DFT results

Crystal & Space group & Case & Method & Result \\
\hline
tetragonal Al₃NiRhPt & P4mm & ε_[110] = -1.2%, uniaxial & r2SCAN+rVV10 & electronic density of states near the Fermi level (within about 0.2 eV) 0.314 states/eV per atom; strain energy E_s 0.927 meV per atom; uniaxial stress σ (positive in tension) -1.951 GPa \\
tetragonal InAg₄Ba₂Si₃ & P-4m2 & - & mBEEF & electronic density of states near the Fermi level (within about 0.2 eV) 0.455 states/eV per atom \\